According to r2SCAN with HSE06 band edges, Y vacancy in T-YTaO4 (I41/a) (remark: further charges may be stable) has a zero-phonon line for electron capture in charge state -2 of 4.79 eV, a lattice reorganization energy λ (e⁻ capture, initial q = -2) of 1.63 eV, a mean phonon energy ħω for electron capture at q = -2 of 43 meV, a lower limit on the Huang–Rhys factor for electron capture by a center of charge -2 of 38.1, a classical barrier for electron capture by multiphonon emission at a center of charge -2 of 1.53 eV and a PL peak position for radiative electron capture by the -2 charge state of 3.16 eV.
According to r²SCAN, the (001) surface of Y2ZrS5 (Pnma) (ending in S over 3 S, from the bulk band edges) has an EA of 4.72 eV.
According to r2SCAN with HSE06 band edges, antisite Ca on the Sc sublattice in monoclinic Ca2O6SbSc (#14) has a (0/−) level relative to the valence band maximum of 1.07 eV and a (0/−) level's depth below the conduction band minimum of 4.71 eV.
According to r2SCAN with HSE06 band edges, a Se self-interstitial in monoclinic Sc3Se6Y (#11) (remark: further charges may be stable) has an emission linewidth at 300 K for electron capture by the +2 charge state of 0.33 eV.
According to r2SCAN with HSE06 band edges, an As vacancy in orthorhombic AsBePSi (#24) has a (+/0) level relative to the valence band maximum of 0.84 eV, a (+/0) level's depth below the conduction band minimum of 0.68 eV, a (0/−) level relative to the valence band maximum of 1.42 eV and a (0/−) level's depth below the conduction band minimum of 0.11 eV.
According to r2SCAN+rVV10 with HSE06 band edges, Cr at the Sn position in triclinic I4O12Sn (#2) has a number of unpaired electrons (q = -4) of 0.00.
According to r2SCAN with HSE06 band edges, a Si self-interstitial in y-O7Si2Y2 has a number of unpaired electrons (q = +4) of 0.00, a number of unpaired electrons (q = +2) of 0.00, a number of unpaired electrons (q = 0) of 0.00, a number of unpaired electrons (q = -1) of 1, a number of unpaired electrons (q = -2) of 0.00 and a number of unpaired electrons (q = -3) of 1.
At the r²SCAN level, a (1 0 0)-oriented cubic CoS2 surface (#205) (S termination above Co) shows an atom-projected moment m of the Co atoms closest to the surface of 1.05 μB.